Calculated properties

Calculations on the reaction [C4H4N]* + HfCl4 → Cl* + [C4H4N]HfCl3 at a full inhibitor layer of pyrrole (bound by pyrrole + OH* → C4H4N* + H2O; 3.3 per nm²), less one molecule per cell, on amorphous HfO$_2$ with 6.7 OH/nm² (A = 1.19 nm² per cell) with optB88-vdW//r2SCAN+rVV10 (remark: not checked against measurements; one patch of a glass that a learned potential made; the separated products may be too high) yield a reaction energy between isolated reactants and isolated products of 0.01 eV. Calculations on an ordered monolayer of the phosphonic acid C18H39O3P (R-PO(OH)2 → RPO3* + H2, R = octadecyl) on bare Mo(110) (4.09 molecules per nm², 2 per cell) with rev-vdW-DF2 (remark: this kind of calculation missed its lab check) yield a d$_{SAM}$ (top uncoated-surface atom to top adsorbate atom, excl. H) of 19.6 Å. With r2SCAN molecular dynamics, we obtain for a struck Ge lattice atom in Ge (germanium) (Fd$\bar{3}$m, No. 227) (PKA coordinated by 4 Ge, 144-atom supercell, 0 K, recoil direction [-1 -0.52 -0.09], 43° from the direction to a bonded neighbor, impact parameter 1.2 Å with the Ge atom 3.8 Å ahead) (remark: not checked against measurements; from the kinematics of one head-on collision with a free atom) an E$_{min}$ of Xe ions to transfer E$_d$ (any surviving defect) of 17.9 eV and a threshold electron energy for any lasting knock-on damage of 392 keV. Calculations on He migration by the interstitial mechanism in Al3Sc (Pm-3m) with PBEsol + harmonic transition-state theory on rescaled r2SCAN geometries and vibrations (remark: not checked against measurements; most of the impurity would be trapped at vacancies, so a measured diffusivity would be lower) yield a log₁₀ D (D in m²/s) at 100 °C of -18.8, a log₁₀ D (D in m²/s) at 400 °C of -12.8, a log₁₀ D (D in m²/s) at 800 °C of -10.0, an effective activation energy of diffusivity, −k$_B$ d(ln D)/d(1/T), at 400 °C of 0.99 eV and a log10 of the diffusion pre-exponential factor D$_0$ (m²/s) at 400 °C of -5.4. Calculations on a Si atom (bonded to 2 Cl, and to N of the surface) of intact adsorbed SiCl2 on NH$_2$/NH-terminated β-Si$_3$N$_4$(0001) with 6.0 NH$_2$ nm⁻² and 6.0 NH nm⁻² (adsorption density 0.67 nm⁻²) with HSE06 ΔSCF on r2SCAN+rVV10 geometries (remark: its lab check passed, but had no case like this; at best metastable, as a reacted form is lower) yield a Si 2p3/2 core-level binding energy (CLBE, from the surface's pre-adsorption vacuum level, aligned to one measured peak) of 105.35 eV and a XPS chemical shift of Si 2p3/2 from the substrate component of 0.68 eV. Calculations on an O atom (bonded to 2 In and 1 Ga; to 2 In, 1 Ga and 1 Zn without the defect; 2.49 Å from the defect) at an O vacancy (charge +2; the missing O was bonded to 3 In and 1 Ga; nearest metals Ga at 1.6 Å, In at 2.1 Å, In at 2.5 Å, In at 2.8 Å and In at 3.3 Å) in amorphous In-Ga-Zn oxide (In:Ga:Zn = 4:1:1) with LAK on r2SCAN geometries (remark: such values missed their lab check; a learned potential made the glass) yield a ¹⁷O quadrupole coupling C_Q (eQV_zz/h) of 5.54 MHz. With r2SCAN+rVV10, we obtain for a full inhibitor layer of butylphosphonic acid (bound by BuPO3H2 + OH* → PC4H10O3* + H2O) on amorphous Al$_2$O$_3$ with 7.2 OH/nm² (A = 1.11 nm², θ = 5.4 molecules nm⁻²) (remark: one patch of a glass that a learned potential made; some protons have moved; the slab has a lower form) a van der Waals surface coverage of 1, a largest gap diameter of 0.2 Å and an average height of each molecule's highest atom above the surface of 6.7 Å. Calculations on an O atom (bonded to 1 Ga and 3 Zn; 3.97 Å from the defect) at an O vacancy (charge 0; the missing O was bonded to 2 Ga and 1 Zn; nearest metals Ga at 1.5 Å, Ga at 1.8 Å, Zn at 2.7 Å, Ga at 3.4 Å and Zn at 3.5 Å) in amorphous In-Ga-Zn-O (In:Ga:Zn = 1:3:2) with HSE06 on r2SCAN geometries (remark: such values missed their lab check; a learned potential made the glass; the sign means little, as η is near 1) yield a ¹⁷O quadrupole coupling C_Q (eQV_zz/h) of -2.54 MHz.